{"formula": "CdHg2SeTe2 (1 0 0)", "sg": "Imm2", "case": "film thickness 9.0 Å", "xc": "HSE06 hybrid DFT", "calculated smallest direct gap [eV]": 1.314}
{"formula": "ZrCoNiZn", "sg": "F-43m", "case": "point defect Ni_Co^{×}, cell size N_atoms = 32", "xc": "HSE06 hybrid DFT", "spin polarisation near the Fermi level [%]": 72.61}
{"formula": "Ca2LaRuO6", "sg": "Pc", "case": "point defect Sr_Ca (6-fold site), sublattice concentration 1/8", "xc": "r2SCAN meta-GGA", "remark": "not the ground state", "substitution energy [eV]": 0.97}
{"formula": "Mg2SeTe (11-20)", "sg": "R3m", "case": "film thickness 6.6 Å", "xc": "r2SCAN meta-GGA", "electron affinity [eV]": 2.98}